First-principles data

We ran AM05 on a two-dimensional structure of GaSbBr₆ and found that its electron affinity is 4.26 eV.
We ran PW91 on a two-dimensional structure of InS (+0.5% in-plane biaxial strain) and found that its electron affinity is 3.77 eV.
When a two-dimensional structure of ordered WS₁.₅Se₀.₅ is calculated with GGA-PBE (remark: doubtful), the electron affinity is 4.02 eV.
We ran GGA-PBEsol on a two-dimensional structure of SnZrS₄ and found that its electron affinity is 6.30 eV.
When a sheet of B2PN (+0.8% uniaxial strain along a shortest lattice vector) is calculated with HSE06 hybrid DFT, the electron affinity is 2.80 eV.
When a two-dimensional structure of TiHf₂S₆ (+1% in-plane biaxial strain) is calculated with HSE06 hybrid DFT, the electron affinity is 5.23 eV.
When a sheet of GeSSe (-1.6% biaxial strain in its plane) is calculated with r2SCAN meta-GGA (remark: doubtful), the electron affinity is 5.45 eV.
We ran GGA-PBE on a two-dimensional structure of CdCl₂ and found that its electron affinity is 4.16 eV.
When a two-dimensional structure of ScBiSTe₂ (+1% in-plane biaxial strain) is calculated with GGA-PBE (remark: doubtful), the electron affinity is 5.08 eV.
We ran HSE06 hybrid DFT on a sheet of HfS2 and found that its electron affinity is 4.88 eV.
When a two-dimensional structure of ordered Mo₀.₅W₀.₅S₂ is calculated with DFT-LDA, the electron affinity is 4.38 eV.
When a two-dimensional structure of ZrSSe is calculated with PBEsol+SOC, the electron affinity is 5.36 eV.